Within LDA, SrSc2ZrO6 (space group P-3m1) is found to have a formation energy of -3.6 eV per atom.
YAgS2 (space group P2/m) was studied in r²SCAN+D3(BJ) (remark: doubtful: it includes the strain energy of another functional's geometry), where its formation energy equals -1.6 eV per atom.
SnWO5 (space group Cm) was studied in r²SCAN+rVV10 (remark: doubtful: it includes the strain energy of another functional's geometry), where its formation energy equals -2.0 eV per atom.
Ti3NbMoGa3 (space group P4mm) was studied in rMS-RPBEl (remark: doubtful: it includes the strain energy of another functional's geometry), where its formation energy equals -0.2 eV per atom.
ZrTiN2 (space group P-6) was studied in optB86b-vdW, where its formation energy equals -1.6 eV per atom.
Within rSCAN, MgScZn2 (space group Fm-3m) is found to have a formation energy of -0.3 eV per atom.
Within LDA, Hf3MoC2Si2 (space group P3m1) (remark: doubtful: it includes the strain energy of another functional's geometry) is found to have a formation energy of -0.7 eV per atom.
Within HSE06, Ta4AuC2P (space group P-6m2) is found to have a formation energy of -0.7 eV per atom.
Within r2SCAN, CsRbLi3I5 (space group Cm) is found to have a formation energy of -1.7 eV per atom.
Within rVV10, Mo2ReS5Te (space group Cm) is found to have a formation energy of -0.6 eV per atom.
Measurements on AlP (cubic, F-43m) find a formation enthalpy of -164.4 kJ/mol (298 K). AlP (space group P42/mnm) was studied in r²SCAN+D3(BJ), where its formation energy equals -0.7 eV per atom.
Ti3In3Al2 (space group P-62m) was studied in vdW-DF3-opt2, where its formation energy equals -0.2 eV per atom.
MgCd4Se4S (space group P1) was studied in PBEsol, where its formation energy equals -0.7 eV per atom.
Within PBEsol, Y3InAg2 (space group P-3m1) is found to have a formation energy of -0.4 eV per atom.
C5P4 (space group R3c) was studied in r²SCAN+D3(BJ), where its formation energy equals 1.2 eV per atom.
Within SevenNet-0 (machine-learned potential), WTiMo2C4 (space group Pmm2) is found to have a formation energy of -0.2 eV per atom.
Within r2SCAN, Ba2AgCuSb2 (space group P-6m2) is found to have a formation energy of -0.9 eV per atom.
Within PBEsol, AgCu (space group Pm-3m) is found to have a formation energy of 0.1 eV per atom.
Within PBEsol, CsSc2F7 (space group Cmmm) is found to have a formation energy of -3.8 eV per atom.
Within LAK, Sn5GeSi3C (space group Cm) (remark: doubtful: it includes the strain energy of another functional's geometry) is found to have a formation energy of 0.4 eV per atom.
Within PBEsol, Sc2VMoGa2 (space group P-4m2) is found to have a formation energy of -0.4 eV per atom.
Within HSE06, Ti2CuIn (space group P4/mmm) (remark: doubtful: it includes the strain energy of another functional's geometry) is found to have a formation energy of -0.2 eV per atom.
BaSrPt2As2 (space group P-3m1) was studied in r²SCAN+SOC, where its formation energy equals -1.1 eV per atom.
Within LDA, In2SnS (space group R-3m) (remark: doubtful: it includes the strain energy of another functional's geometry) is found to have a formation energy of -0.2 eV per atom.